First-principles data

With DFT (PBEsol), we obtain for the Te(As) defect in ordered BeSiP1.5As0.5 (C2) (1 in every 6 substituted) a substitution energy of 1.24 eV.
With DFT-LDA, we obtain for Se substituting for Cu in CuBS2 (I-42d) (1 in 8) (remark: doubtful: it includes the strain energy of another functional's geometry) a substitution energy of 4.03 eV.
With DFT (r2SCAN), we obtain for Ti substituting for Nb in K2TaNbO6 (Cm) (1 in 4) a substitution energy of 1.63 eV.
Calculations on the As(N) defect (site 3 of 7) in Sc4In3N7 (Imm2) (1 in every 14 substituted) with r2SCAN+D3(BJ) yield a substitution energy of 3.74 eV.